Simulation summary

r2SCAN+U predicts that BiMnSbO6 (P-31c) has a total magnetic moment per atom of 0.00 Bohr magnetons per atom.
HSE06 with spin–orbit coupling predicts that electrons in Sr2AgCuSe2F2 (P-4m2) has a thermoelectric power at 600 K and a carrier density of 1e+18 cm⁻³ of -427 μV K⁻¹, a thermoelectric power at 600 K and a carrier density of 1e+19 cm⁻³ of -235 μV K⁻¹ and a thermoelectric power at 600 K and a carrier density of 1e+20 cm⁻³ of -84 μV K⁻¹.
HSE predicts that Sc₂V₂O₇ (Fd3̄m, #227) has an optical dielectric constant of 5.81, a refraction index of 2.41, a birefringence of 0.000, a normal-incidence reflectivity from ε_∞ of 0.171 and an α_el of 16.7 Å³ per formula unit.
r²SCAN gives AgCrTeF2 (P4/mmm) a centroid of the Ag-projected phonon DOS of 94 1/cm, a centroid of the Cr-projected phonon DOS of 246 1/cm, a centroid of the Te-projected phonon DOS of 100 1/cm and a centroid of the F-projected phonon DOS of 263 1/cm.
PBEsol with spin–orbit coupling predicts that La3Sn7 (Cmmm) has a superconducting gap parameter Δ of 0.29 meV, a superconducting gap spread of 25 %, a London penetration depth λ_L of 70 nm, a coherence length in the superconducting state of 210 nm, a Sommerfeld constant γ including the electron-phonon factor (1 + λ) of 24 mJ/(K² mol of formula units) and a density of states at the Fermi level for both spins of 0.63 per eV per atom.
HSE06 with spin–orbit coupling predicts that p-type conduction in orthorhombic CaZrO₃ has a thermoelectric power at 600 K and a carrier density of 1e+18 cm⁻³ of 828 μV K⁻¹, a thermoelectric power at 600 K and a carrier density of 1e+19 cm⁻³ of 630 μV K⁻¹, a thermoelectric power at 600 K and a carrier density of 1e+20 cm⁻³ of 434 μV K⁻¹ and a thermoelectric power at 600 K and a carrier density of 1e+21 cm⁻³ of 252 μV K⁻¹.
r²SCAN gives Bi₂Mg₄O₉ (P3̄c1, #165) (temp. 600 K) a third-order anharmonic force in classically sampled thermal configurations as a percent of the harmonic force of 22, a percentage contribution of four-phonon processes to the scattering of heat-carrying phonons of 5 and an off-diagonal contribution to lattice thermal conductivity in percent of 15.
r²SCAN gives ordered BaGe₂.₅Si₁.₅O₉ (P6̄, #174) (remark: without LO-TO splitting) a top zone-centre optical mode of 1088 1/cm.
r²SCAN predicts that BiB₂O₄F (P3₂, #145) (remark: signs depend on the cell's orientation) has a piezoelectric constant d11 of 0.0 pC/N, a piezoelectric constant d14 of -3.0 pC/N, a piezoelectric constant d15 of 8.2 pC/N, a piezoelectric constant d22 of -1.1 pC/N, a piezoelectric constant d31 of 0.7 pC/N and a piezoelectric constant d33 of 5.7 pC/N.
PBEsol+U predicts that BaMnF₄ (Cmc2₁, #36) (remark: signs depend on the cell's orientation) has a piezoelectric constant d15 of -0.1 pC/N, a piezoelectric constant d24 of 22.0 pC/N, a piezoelectric constant d31 of 4.8 pC/N, a piezoelectric constant d32 of 4.2 pC/N and a piezoelectric constant d33 of -13.5 pC/N.
r2SCAN+rVV10 gives CsH₃PO₃F (P2₁/c, #14) (remark: without LO-TO splitting) a top zone-centre optical mode of 2812 1/cm.
r2SCAN+rVV10 and HSE06 predicts that C₂H₃MnN₉O (P2₁/c, #14) has an optical dielectric constant of 3.00, an ε_ion of 1.79, a refraction index of 1.73, a birefringence of 0.285, a normal-incidence reflectivity from ε_∞ of 0.072 and an α_el of 14.9 Å³ per formula unit.
r2SCAN+U gives NASICON-type Li₃Fe₂(PO₄)₃ (temp. 600 K) a median mean free path (MFP) of heat-conducting phonons of 13 nm, a median group velocity of heat-carrying phonons of 3.7 km/s and a median relaxation time τ of the heat carriers of 2.5 ps.
r2SCAN+U predicts that Mn₂SnO₄ (Imma, #74) (temp. 300 K) has a lattice thermal conductivity (κ_l) along [100] of 13 W/(m·K), a κ_L,b of 16 W/(m·K) and a c-axis phonon thermal conductivity k_ph of 12 W/(m·K).
r²SCAN gives BaAlH₅ (Pna2₁, #33) an elastic stiffness C11 of 60.3 GPa, an elastic stiffness C12 of 25.2 GPa, an elastic stiffness C13 of 29.0 GPa, an elastic stiffness C22 of 72.9 GPa, an elastic stiffness C23 of 23.2 GPa and an elastic stiffness C33 of 69.6 GPa.
r²SCAN gives ordered Mg₀.₈₇₅Cd₀.₀₆₂₅Zn₀.₀₆₂₅O (Pmmm, #47) an average on-site force constant of Mg of 176 N/m, an average on-site force constant of Cd of 263 N/m, an average on-site force constant of Zn of 173 N/m and an average on-site force constant of O of 187 N/m.